Simulation summary

intermetallic Mg4RhAg (P4/mmm)
functional: PBEsol
E_f: -0.27 eV atom⁻¹

CdHfF6 (cadmium hafnium fluoride) (Fm-3m)
functional: HSE06
E_f: -3.41 eV atom⁻¹

Ge2S2SeTe (P3m1)
functional: r²SCAN+rVV10
E_f: -0.15 eV atom⁻¹

ZrGe2O6 (P-31m)
functional: OFR2
E_f: -2.31 eV atom⁻¹

MgAu2Se4 (magnesium gold selenide) (I4_1/a)
functional: LDA
remark: doubtful: it includes the strain energy of another functional's geometry
E_f: -0.37 eV atom⁻¹

GaPS2Se2 (P1)
functional: LDA
remark: doubtful: it includes the strain energy of another functional's geometry
E_f: -0.36 eV atom⁻¹

RhAgCu2 (Fm-3m)
functional: r²SCAN
E_f: 0.12 eV atom⁻¹

NbTiMoS6 (P3m1)
functional: LDA
remark: doubtful: it includes the strain energy of another functional's geometry
E_f: -1.20 eV atom⁻¹